Crystal  Symmetry  System  Theory  Remark  Result  observed
NbWS4  P2/m  -  DFT (LDA)  doubtful: it includes the strain energy of another functional's geometry  E_mix (ref. NbS2 and WS2, both R-3m) 0.938 meV per atom  -
tetragonal lanthanum orthoarsenate (LaAsO4)  I41/a  -  BEEF-vdW  -  heat of formation -2.42 eV/atom  LaAsO4 (P21/c): formation enthalpy -1556.9 kJ/mol (298 K)
La2NiCu3  Pmm2  -  BEEF-vdW  -  heat of formation -0.29 eV/atom  -
In5NAs3Sb  R3m  at 1 GPa  BEEF-vdW  -  near-Fermi-level density of states (DOS, window half-width ≈ 0.2 eV) 0.103 states/eV per atom  -
triclinic Na2YAgI5Br  P1  -  r²SCAN+D3(BJ)-ATM  -  heat of formation -1.56 eV/atom  -
hexagonal chromium disilicide  -  -3% biaxial strain in the (0001) plane  DFT-PBEsol  -  calculated energy band gap 0.44 eV  unstrained CrSi2 (P6222): band gap 0.3 eV (approximate)
CdHgZn2Se4  P3m1  at 6 GPa  hybrid DFT (HSE06)  -  calculated lowest direct bandgap 1.261 eV  -
rhombohedral TiSiC2  R3m  +2% biaxial strain in the (0001) plane  r²SCAN+D3(BJ)  -  static dielectric constant ε0 18.2  -
tetragonal Ti2AgCu  P4mm  -  DFT (r2SCAN)  -  heat of formation -0.08 eV/atom  -
hexagonal HfPdNiAl  P63mc  -  r²SCAN+SOC  -  atomic volume 15.5 Å³/atom  -
rhombohedral Ag2MgHgF6  R-3  -  QSGW  -  calculated energy band gap 5.62 eV  -
monoclinic In5N2PSbAs  Cm  -  N12  -  atomic volume 22.5 Å³/atom  -
trigonal ordered Ge0.25Si0.75  P3m1  at 4 GPa  hybrid DFT (HSE06)  -  calculated energy band gap 0.88 eV  -
triclinic LaSeO3F  P-1  -4.5% uniaxial strain along [001], other dimensions held  hybrid DFT (HSE06)  -  calculated energy band gap 5.71 eV  -
orthorhombic Cu3SeF2  Immm  -  HISS  -  near-Fermi-level density of states (DOS, window half-width ≈ 0.2 eV) 0.169 states/eV per atom  -
monoclinic AgMnAlTe3  Cm  -  TM  not the ground state  total magnetic moment per atom 0.83 μB per atom  -